Simulation summary

## amorphous InGaZnO4 (cooled at 270 K/ps), O atom (bonded to 3 In and 1 Zn; 2.98 Å from the defect) at interstitial H (charge +1; as a hydroxyl; nearest metals In at 2.7 Å, Zn at 2.8 Å, In at 2.8 Å, In at 3.1 Å and In at 3.1 Å)
LAK on r²SCAN geometries results
remark: such values missed their lab check; a learned potential made the glass; includes a lasting rearrangement of the glass; the sign means little, as η is near 1
¹⁷O quadrupolar coupling constant C_Q: -1.65 MHz